First-principles data

compound; system; functional; remark; ΔE‡ from the separately adsorbed reactants [eV]
the reaction Ru(CH2CHCH2)2(cod)* + H* → Ru(CH2CHCH2)(cod)* + CH3CHCH2* on Ru(0001); cod: 1,5-cyclooctadiene; RPBE//rev-vdW-DF2; -; 1.13
the reaction Mo(C6H6)* + O* → Mo* + cyclo[CH(O)CHCHCHCHCH]* on Mo(110); -; RPBE//rev-vdW-DF2; only an estimate, as no saddle converged; 2.04
reaction of adsorbed Cp with adsorbed atomic O to form adsorbed cyclo[CCHCHCHCH] and adsorbed OH on Rh(111); -; rev-vdW-DF2; this method missed its lab check; 1.73